Formula, Space group, System, Functional, Remark, Theoretical widest gap in the density of states around EF [eV], Theoretical energy of the lowest unoccupied state relative to the highest occupied state [eV]
InGa3Se2S2, P3m1, "selenium-site bromine (site 1 of 2), with 12.5% bromine", PBEsol, "doubtful: the moment doesn't fit the electron count, so bands are partly filled on this k-mesh", 0.445, 0.000